Simulation summary

Calculations on OsSbP (No. 31) with mTASK yield a hole effective mass m_h* harmonically averaged over directions of 0.784 m_e. Calculations on Si2H2Cl4 (No. 14) (uniaxial [001] strain of +1%) with DFT (LDA) (remark: doubtful) yield a hole effective mass m_h* harmonically averaged over directions of 6.577 m_e. Calculations on CaPb2Te2Se (No. 71) with DFT (PBEsol) yield a hole effective mass m_h* harmonically averaged over directions of 0.170 m_e, a Hill shear modulus of 25.42 GPa, an aggregate Young's modulus Y (VRH) of 64.46 GPa, an isotropic Poisson ratio (VRH) of 0.268 and a longitudinal sound velocity v_l (polycrystalline) of 3.385 km/s. With hybrid DFT (HSE06), we obtain for digallium pentatelluride (Ga2Te5) (No. 87) (+3% uniaxial deformation along [100], cell otherwise fixed) (remark: doubtful) a hole effective mass m_h* harmonically averaged over directions of 0.412 m_e. Calculations on ordered Ba0.75Ca0.25S (No. 123) with TASK (remark: doubtful) yield a hole effective mass m_h* harmonically averaged over directions of 0.685 m_e. With rVV10, we obtain for C6F4I2 (P21/c) (+1% biaxial strain in the (001) plane) a hole effective mass m_h* harmonically averaged over directions of 1.610 m_e. With TASK, we obtain for MgPtO3 (No. 182) a hole effective mass m_h* harmonically averaged over directions of 2.525 m_e. With hybrid DFT (HSE06), we obtain for Mg3HgSe4 (Pmm2) (remark: doubtful) a hole effective mass m_h* harmonically averaged over directions of 0.689 m_e. With r²SCAN+rVV10, we obtain for cubic WSnO4 a hole effective mass m_h* harmonically averaged over directions of 4.505 m_e. With vdW-DF, we obtain for ZrO2 (P42/nmc) (+1.5% shear strain between [100] and [001]) (remark: doubtful) a hole effective mass m_h* harmonically averaged over directions of 1.338 m_e. Calculations on Na5CuAs2 (R-3m) with DFT (r2SCAN) yield a hole effective mass m_h* harmonically averaged over directions of 0.596 m_e. With DFT (LDA), we obtain for rhombohedral Al4C3 (R-3m) (+1.12% shear strain between [0001] and [11-20]) a hole effective mass m_h* harmonically averaged over directions of 0.770 m_e, an energy difference ΔE with respect to the unstrained lattice of 0.481 meV atom⁻¹ and a τ of 1.219 GPa. With DFT (r2SCAN), we obtain for ordered MgS0.2Se0.2Te0.6 (No. 160) a hole effective mass m_h* harmonically averaged over directions of 0.529 m_e. With AK13, we obtain for C7H3F2P (P21/m) (remark: doubtful) a hole effective mass m_h* harmonically averaged over directions of 5.157 m_e. With DFT (PBEsol), we obtain for Ca3SrTa2O9 (No. 164) (remark: doubtful) a hole effective mass m_h* harmonically averaged over directions of 1.725 m_e. Calculations on NaBaHgBi (F-43m) (+1% biaxial strain in the (111) plane) with DFT (PBEsol) (remark: doubtful) yield a hole effective mass m_h* harmonically averaged over directions of 0.181 m_e.